Calculated properties

Crystal, Space group, Method, a [angstrom], Density ρ [g/cm3], Mean distance to the closest neighbouring atom [angstrom], Minimum first-shell coordination distance d_min of Li [angstrom], Longest Li bond length in the first coordination shell [angstrom]
Cs2LiSbI6, Fm-3m, PBEsol, 11.79, 4.688, 3.169, 2.911, 2.911